DFT results

Task: estimate the r2SCAN result for intermetallic ScMgNiIr in F-43m.
Answer: nearest neighbours (Mg–Ni) 2.71 Å, nearest neighbours (Sc–Ir) 2.71 Å and nearest neighbours (Sc–Ni) 2.71 Å

Q: What does r²SCAN+rVV10 give for intermetallic La3CoBi in Pm-3m?
A: The nearest neighbours (La–Co) is 2.64 Å and the nearest neighbours (La–Bi) is 3.73 Å.